formula	system	theory	remark	result
In-Zn-O in the amorphous phase (In:Zn at. ratio 1:3)	O atom (neighbours Zn at 1.90 Å (which has 4 O), Zn at 1.95 Å (4 O), Zn at 1.97 Å (4 O), Zn at 2.05 Å (4 O)), quenched structure 7, no defects, broadening of 1 eV, energy axis shifted so the ZnO peak matches experiment	r²SCAN with a full core hole	not checked against measurements; a learned potential made the glass	X-ray absorption cross-section σ at O K-edge peak 1 of 2 1.00 Mb; cross section at the 2nd of 2 maxima in the O K-edge NEXAFS 0.58 Mb
pristine tantalum (110) substrate	surface Ta atom (bonded to 10 Ta, and to C and O of the adsorbate; 0.1 Å above the adsorbate-free surface's top heavy atom) beside intact adsorbed acetic acid, coverage 0.81 × 10¹⁴ cm⁻²	r²SCAN on r²SCAN+rVV10 geometries	at best metastable, as a reacted form is lower	ground-state QTAIM charge of Ta 0.30 e; q_Bader(Ta) with the core hole (hole charge included) -0.41 e
GaN(0001) with 3 F per 4 outermost Ga atoms, after adsorbing 5.7 HF per nm²	A = 1.05 nm² per surface cell	HSE06//r²SCAN+rVV10	a rebuilt layer, which a real surface needn't reach; the polar slab has an unscreened field	ΔE_vac vs. the unmodified surface (referenced to the potential deep in the slab) -0.46 eV
O_i in a-In-Ga-O (In:Ga = 1:1)	site hosting a peroxide anion at net defect charge 0, cation–O distances 1.91 Å (Ga) and 2.38 Å (In) for one atom, 2.12 and 2.13 Å (both In) for the other, electron chemical potential at the CBM, ½O₂ reference state	HISS	a learned potential made the glass; not checked against measurements, and a related check on crystals missed; a single hole may be bound too weakly; one site in one model	E_form, charge state -1 0.45 eV
F⁻-induced Si–N bond scission in the SiCN model cluster SiF₃-NHSi(CH₃)₃ in water	3 additional explicit H₂O, etchant at 1 mol L⁻¹, associative reaction path	r²SCAN-D4/SMD//B3LYP-D4	this method missed its lab check; the change with temperature is unreliable; ωB97M-V's Si-N barriers are far below those from measured etch rates	decadic logarithm of the Eyring–Polanyi rate per bond in s⁻¹ at 80 °C with etchant at 1 mol dm⁻³ 7.3
thermal ALD of Ni on Ni(111) from Ni(CH2CHCH2)2, then CH3CH2I, then H2	doses: 10 Pa for 2 s then 100 Pa for 10 s then 100 Pa for 10 s, with 5 s purges	a mean-field microkinetic model on r²SCAN+rVV10//rev-vdW-DF2 (worse than guessing on published processes)	this model missed its lab check; the model has no sink for the precursor's carbon, so any that stays limits growth; self-limited growth	net Ni loading per cycle at T = 200 °C 1.8 atoms/nm²; net Ni loading per cycle at T = 300 °C 2.4 atoms/nm²
zincite (zinc oxide)	(Ag_Zn–V_Zn) defect complex, μ_tot(q = -2) = 1 μB, μ_tot(q = -3) = 0 μB	HSE06 hybrid DFT	the pair isn't bound at some charges; such values missed their lab check	E(q = -2, R_eq of q = -3) − E(q = -2, R_eq of q = -2) 1.04 eV; mean number of phonons emitted (Huang–Rhys factor) on relaxing in charge state -2 from the charge -3 geometry 48; effective vibrational quantum ħΩ at charge -2 along the generalized coordinate Q between charge states -2 and -3 18 meV; E(q = -3, R_eq of q = -2) − E(q = -3, R_eq of q = -3) 0.95 eV; mean number of phonons emitted (Huang–Rhys factor) on relaxing in charge state -3 from the charge -2 geometry 35; effective vibrational quantum ħΩ at charge -3 along the generalized coordinate Q between charge states -2 and -3 23 meV
amorphous multicomponent oxide with In, Ga and Zn cations in a mole ratio of 1:1:2	H atom (neighbours In at 1.80 Å (which has 5 O); nearest O at 2.41 and 2.67 Å) at an O vacancy with one H 4.0 Å away (charge 0; as H on metal; the missing O was bonded to 2 In and 2 Zn; the metals nearest to the vacant site are Ga at 1.8 Å, In at 2.0 Å, Zn at 2.1 Å, Zn at 2.8 Å and Zn at 3.3 Å)	r2SCAN meta-GGA	a learned potential made the glass; this form is never the stable one in HSE06	integrated s spin density within the atom's PAW sphere 0.004 electrons